First-principles data

amorphous InGaZnO4 with a low mass density of 4.75 g cm⁻³, O atom (neighbours Ga at 1.82 Å (which has 3 O), Ga at 1.89 Å (4 O), In at 2.22 Å (5 O); 2.98 Å from the defect) at an O vacancy (charge +2; the missing O was bonded to 1 Ga and 2 Zn; nearest metals Ga at 2.5 Å, Zn at 2.8 Å, Zn at 2.9 Å, In at 3.0 Å and Ga at 3.7 Å) by HSE06 on r²SCAN geometries (remark: such values missed their lab check; a learned potential made the glass) → C_Q(¹⁷O) 5.46 MHz, quadrupole asymmetry parameter η 0.26